DFT results

Pt2NiCu3 (I41/amd, No. 141), (001) facet, slab thickness = 5.5 Å / optPBE-vdW (remark: doubtful) / net magnetic moment 0.16 μB per atom
Mg2GeSi2O8 (C2/m), neutral Ge-on-Si antisite, 26-atom cell / DD-r²SCANH / calculated widest gap near the Fermi level 6.794 eV / calculated gap between filled and empty levels 6.794 eV
Hf2Ta5NbC8 (R3m, No. 160) / DFT-r2SCAN / density of states within about 0.4 eV of the Fermi level 0.270 states/eV per atom
VRh2Pt (Ama2, No. 40), Vac(Rh)^0 (next to 2 Pt, 6 Rh and 4 V), 32-atom host supercell, chemical potentials taken from the elemental phases / DFT-HSE06 (remark: doubtful: it includes the strain energy of another functional's geometry) / formation energy 2.30 eV
V2NiCu (P4/mmm, No. 123), (110) facet, slab thickness = 7.0 Å / DFT-HSE06 / density of states within about 0.2 eV of the Fermi level 0.674 states/eV per atom
Ti3C2Si MAX phase, B(C), sublattice concentration 1/16 / DFT-r2SCAN / lattice constant a 3.075 Å / lattice constant c 17.69 Å / mean distance from the doped site to its 6 nearest neighbours 2.177 Å / change in volume per atom 0.590 %
W2N3 (Cm, No. 8) / HSE12s (remark: doubtful: the average over energy may be far from the value at the Fermi level itself, and can even change the other way) / density of states within about 0.4 eV of the Fermi level 0.045 states/eV per atom
Ti3Co2Cu, (110)-cut slab, thickness ≈ 8 Å, Ir substituted for the outermost Co / DFT (LDA) / net magnetic moment 0.00 μB per atom
MoWO6 (P4mm, No. 99), V(Mo)^0, 32-atom supercell / HSEsol (remark: doubtful) / net spin moment of the cell 0.000 μB
antiperovskite Na3TeH, V(Te)^0, 40-atom host supercell, chemical potentials taken from the elemental phases / DFT-r2SCAN / formation energy 4.59 eV
Pd4Au (Immm), neutral Pd-on-Au antisite, 35-atom cell, Pd-rich / vdW-DF-cx (remark: doubtful: it includes the strain energy of another functional's geometry) / formation energy 0.14 eV
GaAlS3 (P1, No. 1) / HSE06@PBE / calculated widest gap near the Fermi level 2.106 eV / calculated gap between filled and empty levels 2.106 eV
Ti2GeN (R-3m, No. 166), (11-20) facet, slab thickness = 9.0 Å / vdW-DF2 (remark: doubtful: it includes the strain energy of another functional's geometry) / surface energy 1.38 J/m²
RuCu2Al6 (P-3m1, No. 164), Zn(Cu), sublattice concentration 1/8 / DFT-PBEsol / density of states within about 0.4 eV of the Fermi level 0.375 states/eV per atom
In5PAs4 (I4/mmm, No. 139) / DFT-PBEsol / volume 22.1 Å³ per atom
InSb2Se3 (P-3m1), As substituting for Sb (3-fold site), 1 in 12 / r²SCAN+D3(BJ) / lattice constant a 4.029 Å / lattice constant c 23.21 Å / mean distance from the doped site to its 3 nearest neighbours 2.669 Å / change in volume per atom -1.016 %